Formula, Space group, Functional, Remark, vt (polycrystal) [km/s], Debye temperature ΘD from the average sound velocity [K]
In2Ga6As2Bi3Sb3, C2, PET-OMAD-S (machine-learned potential), -, 1.831, 197.1
tetragonal Fr4Na3LiTe4, I-42m, PET-MAD-S 1.6 (machine-learned potential), -, 1.094, 106.2
orthorhombic Zr3Te2Se, Cmcm, PET-OMat-S (machine-learned potential), -, 2.711, 316.1
orthorhombic YNbN2O, Ima2, PBEsol, -, 3.541, 512.8
tetragonal Zr4Ir4FeCoNi2Al4, I-42m, PET-OMat-S (machine-learned potential), -, 2.225, 301.3
tetragonal CoPtNiCuAl4, I4mm, MACE-MPA-0 (machine-learned potential), -, 2.583, 369.8
hexagonal MnFeCo6Ni6, P-6, MEAM (force field), -, 3.135, 466.8
tetragonal Cr2Pd5Pt, I4/mmm, MACE-MPA-0 (machine-learned potential), not the ground state, 2.636, 354.7
monoclinic Mn2Cr3WB8, C2, PET-OMat-S (machine-learned potential), -, 4.566, 743.6
triclinic Sc7Ga5Ge6O30, P1, MACE-MPA-0 (machine-learned potential), -, 3.611, 519.4
monoclinic Cu4Ag2Al9, C2, EAM (force field), -, 2.670, 358.2
monoclinic ScAgTiSeS3, C2/m, PET-OMAD-S (machine-learned potential), -, 2.189, 268.7
monoclinic Cu3AgZn2Ge2Se8, C2, PET-OMat-S (machine-learned potential), -, 2.097, 244.7
orthorhombic Ir3RhSn2, Pmn21, PBEsol, -, 2.260, 301.6
tetragonal CdHgGeSiP4, I-4, LDA, -, 2.830, 340.5
orthorhombic La2PbO5, Pbam, HISS, -, 2.847, 394.5
rhombohedral Hf3TiS8, R-3m, PBEsol, -, 2.384, 283.5
orthorhombic Mo3Ag, Cmmm, PBEsol, -, 2.195, 295.6
Sr3PtAl2InSn2, Amm2, MACE-MPA-0 (machine-learned potential), -, 2.035, 226.1
Ag2Au6Sn, Immm, PET-OMAD-S (machine-learned potential), -, 1.106, 144.2
cubic KRbU2O6, Fm-3m, SevenNet-l3i5 (machine-learned potential), -, 3.027, 394.8
rhombohedral BeZn3Se3S, R3m, PET-MAD-S 1.6 (machine-learned potential), -, 2.763, 334.8
tetragonal Cs2AlH4F, P4/mmm, HSE06, -, 2.044, 245.2
orthorhombic SrYAgSTe2, Cmcm, PBEsol, -, 2.215, 245.4
orthorhombic Hf2TaIr5, Pbam, SevenNet-0 (machine-learned potential), -, 1.233, 165.1
tetragonal Ba4Sr8Mg3In, I4mm, PET-OMat-S (machine-learned potential), -, 1.600, 145.1
monoclinic CaMg3O12, C2, MACE-MPA-0+D3(BJ) (machine-learned potential), -, 3.626, 555.2
ZrTi7O4, P3m1, SevenNet-l3i5 (machine-learned potential), -, 4.128, 587.5
Li2Al2SeS3, C2, PET-MAD-S 1.6 (machine-learned potential), -, 3.112, 376.1
monoclinic Hf3ZrNi4Ge4, Pm, PET-OMat-S (machine-learned potential), -, 2.393, 320.6
monoclinic Cu2I4BrCl, Pm, SevenNet-l3i5 (machine-learned potential), -, 1.012, 105.0
Sn2SiGeN4, Cm, PET-OMat-S (machine-learned potential), -, 3.685, 507.1